Compound & Symmetry & Theory & Result \\
\hline
YCuS₂ & P3m1, #156 & PBEsol & formation energy from the elements -1.45 eV per atom \\
Pd₅Ga & Pmmn, #59 & HSE06 & computed bandgap 0.00 eV \\